Simulation summary

Crystal  Case  Functional  Remark  Eea relative to the bulk conduction-band edge (mean of both sides) [eV]
freestanding (110)-oriented monoclinic HfO2 (P21/c) thin film with a thickness of 8 cation layers  38 Å² surface cell, 3 O swapped for NH on each of the top and bottom faces  HSE06 on r2SCAN+rVV10 geometries  not checked against measurements; sensitive to the arrangement of H; the k-mesh can miss a band edge  0.34